Computed values

With LAK on r2SCAN geometries, we obtain for an O atom (bonded to 1 In, 1 Ga and 1 Zn; 2.43 Å from the defect) at an O vacancy holding one H (charge -1; as H on metal; the missing O was bonded to 2 In, 1 Ga and 1 Zn; nearest metals Zn at 2.1 Å, Ga at 2.2 Å, In at 2.6 Å, Ga at 3.2 Å and In at 3.2 Å) in amorphous InGaZnO4 of low density (4.75 g/cm³) (remark: such values missed their lab check; a learned potential made the glass; it may ionize in a larger cell; metals trap two of the electrons, and in HSE06 such forms are almost never as stable as charge +1; includes a lasting rearrangement of the glass) an electric quadrupole coupling constant C_Q of the O-17 nucleus of 4.60 MHz.